At the DFT-PBEsol level, ordered AgTe$_{0.5}$S$_{0.5}$ (space group Pc, monoclinic) shows a unit-cell parameter a of 4.159 Å, a lattice parameter b of 5.460 Å and a lattice constant c of 8.602 Å.